Simulation summary

A (110) slab of SrHN (I4mm, no. 107) (10.6 Å slab) was studied in HISS, where its E_vac − E_VBM equals 3.24 eV. Within MS1, a (100) slab of AgPb2ClBr4 (C2/m, no. 12) (5.9 Å slab) is found to have an E_vac − E_VBM of 5.85 eV. Within HSE, a (010) slab of lanthanum niobate (Cmc21, no. 36) (14.6 Å slab) is found to have an E_vac − E_VBM of 7.15 eV. A (100) slab of Sr5SSe4 (I4/mmm, no. 139) (6.5 Å slab) was studied in HISS, where its E_vac − E_VBM equals 4.40 eV.